First-principles data

## a shorted capacitor of wurtzite Al0.67Sc0.33N (0001) on Al(111) and under Ru(0001), 8 cation planes thick, ordered alloy with zigzag chains of the rarer cation, fcc Al and hcp Ru strained to fit the film, abrupt single-domain model, polarized away from the top interface, planes counted from the interface that the polarization points away from
r2SCAN+rVV10 results
remark: not checked against measurements
Bader charge averaged over the cations in cation plane 7: 2.23 e
Bader charge averaged over the cations in cation plane 8: 2.06 e

## wurtzite Al0.67Sc0.33N(0001) capacitor with short-circuited Pt(111) electrodes, 8 cation planes thick, ordered alloy with zigzag chains of the rarer cation, fcc Pt strained to fit the film, abrupt single-domain model, polarized from bottom to top, with one N vacancy in the layer of cation plane 6 from the bottom, one per 55 Å², neutral cell, planes counted from the interface that the polarization points away from
r2SCAN+rVV10 results
remark: not checked against measurements
Bader charge averaged over the cations in cation plane 7: 2.22 e
Bader charge averaged over the cations in cation plane 8: 2.18 e

## a shorted capacitor of polar (Pca21) Hf0.5Zr0.5O2 (001) between Mo(110) electrodes, 8 cation planes thick, ordered alloy, bcc Mo strained to fit the film, abrupt single-domain model, polarization counted from cubic fluorite, polarized from bottom to top, with one added H atom in the bottom electrode, one per 79 Å², neutral cell, planes counted from the interface that the polarization points away from
r2SCAN+rVV10 results
remark: not checked against measurements
Bader charge averaged over the cations in cation plane 7: 2.66 e
Bader charge averaged over the cations in cation plane 8: 2.27 e

## W/o-HfO2/W stack in short circuit ((001)-oriented Pca2_1 film, (110)-oriented metal), 8 cation planes thick, bcc W strained to fit the film, abrupt single-domain model, polarization counted from cubic fluorite, with 1 O added for each outermost cation at its top interface, polarized toward the top interface, planes counted from the interface that the polarization points away from
r2SCAN+rVV10 results
remark: not checked against measurements
Bader charge averaged over the cations in cation plane 7: 2.65 e
Bader charge averaged over the cations in cation plane 8: 2.57 e